First-principles data

Within r²SCAN, neutral H_i in Ir1 O4 Ti1 (space group No. 65) (cell size N_atoms = 24) is found to have a maximum atomic displacement in the host lattice of 0.222 Å.
Neutral C_i in C3 Si2 Sn1 (space group No. 119) (cell size N_atoms = 30) was studied in PBEsol, where its maximum atomic displacement in the host lattice equals 0.692 Å.
Within r²SCAN, neutral V_O (site 6 of 6) in ordered Hf0.25Zr0.75O2 (space group No. 38) (cell size N_atoms = 24) is found to have a maximum atomic displacement in the host lattice of 0.079 Å.
Within r²SCAN, a neutral Cu interstitial in Si4C3Ge (space group Pmm2) (32-atom cell) is found to have a maximum atomic displacement in the host lattice of 0.569 Å.
Neutral Al_i in ordered Al0.5Ga0.5P0.5As0.5 (space group No. 25) (cell size N_atoms = 32) was studied in PBEsol, where its maximum atomic displacement in the host lattice equals 0.335 Å.
Within PBE, neutral Br_i in Br2 In1 K1 (space group No. 164) (cell size N_atoms = 36) is found to have a maximum atomic displacement in the host lattice of 0.729 Å.
Neutral V_Tl in Ni2 S2 Tl1 (space group No. 139) (cell size N_atoms = 25) was studied in r²SCAN, where its maximum atomic displacement in the host lattice equals 0.182 Å.
Within r²SCAN, a neutral F interstitial in Cd3BeS2Se2 (space group Cmm2) (32-atom cell) is found to have a maximum atomic displacement in the host lattice of 2.037 Å.
Within PBEsol, a neutral Nb interstitial in Nb (space group Im-3m) (32-atom cell) is found to have a maximum atomic displacement in the host lattice of 1.152 Å.
A neutral Cu interstitial in Si4CGe3 (space group Cm) (32-atom cell) was studied in r²SCAN, where its maximum atomic displacement in the host lattice equals 1.398 Å.
Within r²SCAN+rVV10, neutral Te_i in Pt1 Te1 (space group No. 166) (cell size N_atoms = 28) is found to have a maximum atomic displacement in the host lattice of 2.236 Å.
A neutral V interstitial in Zr2V2GeSi (space group P4mm) (24-atom cell) was studied in PBEsol, where its maximum atomic displacement in the host lattice equals 0.927 Å.
Within PBEsol, neutral N_i in Al8 B1 C5 (space group No. 166) (cell size N_atoms = 42) is found to have a maximum atomic displacement in the host lattice of 0.406 Å.
Within PBEsol, neutral V_Si in N2 Si1 Zn1 (space group No. 160) (cell size N_atoms = 28) is found to have a maximum atomic displacement in the host lattice of 0.515 Å.
Within PBE+D3(BJ), neutral Ti_i in 1T-TiS2 (27-atom supercell at +3% (0001) epitaxial strain) is found to have a maximum atomic displacement in the host lattice of 0.122 Å.
Neutral C_i in fcc Ir (cell size N_atoms = 27) was studied in PBEsol, where its maximum atomic displacement in the host lattice equals 0.108 Å.
Within r²SCAN, neutral Cu_i in In2 N8 Sc5 Y1 (space group No. 160) (cell size N_atoms = 48) is found to have a maximum atomic displacement in the host lattice of 0.399 Å.
Neutral Pt_Se (site 3 of 6) in Pt1 S1 Se3 Sn1 (space group No. 6) (cell size N_atoms = 24) was studied in rev-vdW-DF2, where its maximum atomic displacement in the host lattice equals 0.315 Å.
Within r²SCAN, a neutral Cu interstitial in HfTiO4 (space group Pmc21) (24-atom cell) is found to have a maximum atomic displacement in the host lattice of 0.351 Å.
Within PBEsol, neutral N_i in Al3 N1 O3 (space group No. 166) (cell size N_atoms = 28) is found to have a maximum atomic displacement in the host lattice of 0.563 Å.
Within r²SCAN+rVV10, neutral Pb_i in Bi2 Pb2 Te5 (space group No. 164) (cell size N_atoms = 36) is found to have a maximum atomic displacement in the host lattice of 0.515 Å.
Neutral Li_i in Sm-type Li (cell size N_atoms = 48) was studied in PBEsol, where its maximum atomic displacement in the host lattice equals 1.202 Å.
A neutral Pb-on-Ti antisite (site 1 of 2) in Pb3ZrTi2O9 (space group P4mm) (30-atom cell) was studied in PBE, where its maximum atomic displacement in the host lattice equals 0.412 Å.
Within PBEsol, neutral Cu_i in Fe1 I1 P1 (space group No. 31) (cell size N_atoms = 24) is found to have a maximum atomic displacement in the host lattice of 0.251 Å.
Within PBEsol, a neutral Li interstitial in In2GaSb3 (space group P3m1) (24-atom cell) is found to have a maximum atomic displacement in the host lattice of 0.112 Å.
A neutral O interstitial in Sn3GeSi2 (space group P3m1) (24-atom cell) was studied in PBEsol, where its maximum atomic displacement in the host lattice equals 0.518 Å.
A neutral C interstitial in TiNbAlC (space group P-3m1) (32-atom cell) was studied in PBE, where its maximum atomic displacement in the host lattice equals 0.189 Å.
Within PBEsol, neutral Ba_i in Ba1 Hg2 Se7 Si2 (space group No. 7) (cell size N_atoms = 24) is found to have a maximum atomic displacement in the host lattice of 4.519 Å.
Neutral O_i in As1 Cu1 O6 Sr2 (space group No. 225) (cell size N_atoms = 40) was studied in PBEsol, where its maximum atomic displacement in the host lattice equals 0.339 Å.
Neutral C_i in Ag3 Zn1 (space group No. 194) (cell size N_atoms = 24) was studied in r²SCAN, where its maximum atomic displacement in the host lattice equals 0.193 Å.
Within PBE, neutral Zn_i in B3 ZnO (cell size N_atoms = 32) is found to have a maximum atomic displacement in the host lattice of 0.203 Å.
Within PBE, a neutral Cu interstitial in monoclinic LaTaO4 (space group P21/c) (24-atom cell) is found to have a maximum atomic displacement in the host lattice of 0.186 Å.